First-principles data

Compound; Case; Method; Combined IAO charge of all outer-sphere H2O molecules [e]
aqueous [Zn(CH2N5)(H2O)5]⁺; "octahedral, singlet, ligand bound by 1 ring N; ligand, in any protonation state: 5-aminotetrazolate"; ωB97M-V/SMD//B3LYP-D4 with 12 explicit outer waters; 0.13
aqueous-phase [Hf(C6H5O7)(OH)(H2O)3]; "capped trigonal prismatic, singlet, ligand bound by 1 alcohol O and 2 carboxyl O, protonated at carboxyl O; ligand, in any protonation state: citrate"; ωB97M-V/SMD//B3LYP-D4 with 12 explicit outer waters; 0.07
[GeCl6]2- (solvent: water); octahedral, S = 0; ωB97M-V/SMD//B3LYP-D4 with 12 explicit outer waters; -0.35
aqueous-phase [Zr(C5H7O2)(OH)3(H2O)]; "octahedral, singlet, ligand bound by 2 carbonyl O; ligand, in any protonation state: acetylacetonate"; ωB97M-V/SMD//B3LYP-D4 with 12 explicit outer waters; -0.06